Computed values

ordered Ga$_{0.2}$Al$_{0.8}$P (Cm), substitutional Si impurity at the P site (Si$_{P}$) (site 3 of 5), 1/15 substitution by PW91 (remark: doubtful: it includes the strain energy of another functional's geometry) → energy of substitution 2.45 eV
V$_{3}$C$_{2}$F (P-4m2), substitutional Sn impurity at the vanadium site (Sn$_{V}$) (4-fold site), 8.33% Sn substitution by PBE → density of electronic states g(E) within roughly 0.4 eV on either side of the Fermi level 0.780 states/eV per atom, degree of spin polarisation around E$_{F}$ 14.82 %, total magnetic moment per cell 4.969 Bohr magnetons, highest spin moment of any atom 0.683 Bohr magnetons
ZnSiS$_{3}$ (Cc), (010) facet, thickness t = 5.6 Å by PBE → ionisation energy 6.35 eV
Fe4Ni (C2/m) by PBE → density of electronic states g(E) within roughly 0.2 eV on either side of the Fermi level 0.939 states/eV per atom, degree of spin polarisation around E$_{F}$ -43.31 %, highest spin moment of any atom 2.547 Bohr magnetons
ordered Sn$_{0.5}$Ge$_{0.5}$Te (R3m), (11-20) facet, thickness t = 8.6 Å by PBE → ionisation energy 4.16 eV
B2NP (R3m), (11-20) surface, 7.2 Å film by PBEsol → E$_{vac}$ − E$_{CBM}$ 4.92 eV
SnMnH$_{3}$ (Cmcm) by LDA → volume 8.9 Å³/atom
CuSnO$_{2}$ (P4mm), freestanding sheet, 1-layer by PBE+U (remark: doubtful) → vacuum work function 5.09 eV
ordered Ge$_{0.25}$Si$_{0.75}$ (Pmma) by r2SCAN → calculated largest energy gap near the Fermi level 0.655 eV, calculated HOMO-LUMO gap 0.655 eV
Co2Si (Pnma), (001) surface, 13.9 Å film by CHGNet 0.3.0 (machine-learned potential) → surface energy per unit area 1.82 J m-2
HfTiCN (P4/mmm), (110) facet, thickness t = 9.0 Å by RPBE (remark: doubtful: it includes the strain energy of another functional's geometry) → surface energy per unit area 1.11 J m-2
ScCl3, sheet by PBE → cell parameter a 6.479 Å, mean NN distance 2.507 Å, thickness between the outermost atoms 2.862 Å, mean separation ⟨d⟩ between scandium and its 6 closest neighbors 2.507 Å
Ta$_{3}$CN$_{2}$ (Amm2), (010) facet, thickness t = 18.5 Å by PBE → surface energy per unit area 3.04 J m-2
GaInCdSe$_{4}$ (P222) by PBEsol → formation energy from the elements -0.55 eV/atom
alpha-lithium aluminium oxide, (11-20) facet, thickness t = 7.1 Å by HSE06@PBE → E$_{vac}$ − E$_{CBM}$ 2.11 eV
beta-trisilicon tetranitride (P6$_{3}$/m), (0001) facet, thickness t = 7.3 Å by r²SCAN+D4 → surface energy per unit area 3.23 J m-2; vs experimental value: Si3N4 (phase not stated): mean surface energy 1.8 J/m² (clean powder surface)
HgPbSe$_{2}$ (R3m), freestanding sheet, 3-layer by PBEsol+D3 (remark: doubtful) → E$_{vac}$ − E$_{CBM}$ 5.75 eV
cubic rhenium(VI) oxide (Pm-3m), substitutional W impurity at the Re site (W$_{Re}$), 1/8 substitution by vdW-DF-C09 → density of electronic states g(E) within roughly 0.4 eV on either side of the Fermi level 0.235 states/eV per atom
HfN (hafnium(III) nitride) (P6$_{3}$/mmc), (11-20) facet, thickness t = 9.4 Å by PBEsol → mean NN distance 2.167 Å, film thickness t from the outermost nuclear positions 7.697 Å, minimum interatomic distance 2.063 Å
ordered Sn$_{0.25}$Ge$_{0.75}$ (C2/m), (001) facet, hydrogen-terminated film, 14.3 Å thick by PBE+D3(BJ) → calculated energy gap 0.00 eV
Ti$_{2}$ZrHfO$_{8}$ (I-4m2), (100) facet, thickness t = 6.8 Å by PBEsol → calculated direct band gap 3.234 eV
Nb$_{2}$CN (P3m1), (11-20) facet, thickness t = 8.3 Å by PBE → density of electronic states g(E) within roughly 0.2 eV on either side of the Fermi level 0.527 states/eV per atom
MgZn4SSe4 (R3m), B substituting for Zn (site 2 of 4), 1 in 12 by PBEsol → cell parameter a 3.969 Å, unit cell dimension c 48.38 Å, ⟨d⟩ from the doped site to its 4 NNs 2.022 Å, change in average atomic volume -1.769 %
MoW$_{5}$ (Cmmm) by PBE → volume 16.1 Å³/atom
GaCo$_{3}$Fe$_{2}$ (P4/mmm) by LDA → magnetization M 1.63 μB/atom
Ta$_{2}$LiAgO$_{6}$ (R3) by PBE → cell parameter a 5.420 Å, unit cell dimension c 14.01 Å
K8Se3S (Pm-3m) by PBEsol+D3 → calculated energy gap 2.04 eV
α-cristobalite SiO2 (P41212), (001) surface, 12.4 Å film by r2SCAN → E$_{vac}$ − E$_{CBM}$ 4.13 eV; vs experimental value: SiO2 (amorphous): electron affinity 0.9 eV (300 K, approximate)
dolomite MgCaC$_{2}$O$_{6}$, neutral Mg vacancy defect (Vac$_{Mg}$), periodic cell with 40 atoms by r2SCAN → calculated largest energy gap near the Fermi level 5.652 eV, calculated HOMO-LUMO gap 0.025 eV
ZrSnS2Se2 (P3m1), Br substituting for S (next to 3 Sn), 1 in 8 by PBE+D3(BJ) → calculated largest energy gap near the Fermi level 0.408 eV, calculated HOMO-LUMO gap 0.000 eV
CoZnBr$_{4}$, freestanding sheet by LDA (remark: doubtful: it includes the strain energy of another functional's geometry) → ΔE$_{mix}$ vs. isostructural 2D CoBr$_{2}$ and 2D ZnBr$_{2}$ -1.664 meV per atom
WVC (Pmn2$_{1}$), (100) facet, thickness t = 5.9 Å by PBE → surface energy per unit area 3.45 J m-2